compound	symmetry	functional	magnetic moment per atom [Bohr magnetons per atom]
CsTlCdTe2Se	Cc, #9	r2SCAN+rVV10	0.0
YScSi2O4N2	Pbca, #61	r2SCAN	0.0
MgTa3N4	Pmma	r2SCAN	0.0
barium indium selenide (BaIn4Se7)	Pmn2_1, #31	r2SCAN	0.0